Calculated properties

| Crystal | Case | Method | Remark | Lower limit of log10 of the uptake rate on W(110) over that on Si3N4 (250 °C) | Upper limit of log10 of the uptake rate on W(110) over that on Si3N4 (250 °C) |
|---|---|---|---|---|---|
| bare W(110) versus amorphous Si3N4 with 4.3 NH2 and 4.3 NH per nm² | initial uptake of tetrakis(dimethylamido)hafnium after the inhibitor trichloro(propyl)silane (100 Pa; a full layer wherever it stays), under 10 Pa of precursor | transition-state theory on optB88-vdW//r2SCAN+rVV10 (no better than guessing on published processes) | r2SCAN+rVV10 missed its lab check on sticking probabilities; first steps on ideal surfaces, not a film's selectivity; one patch of a glass that a learned potential made; the limits are for a further step that takes 1 s or no time; the slab has a lower form; this approach missed its lab check on selectivity; uptake on Si3N4 is rough; uptake on W(110) is rough | 21.9 | 25.1 |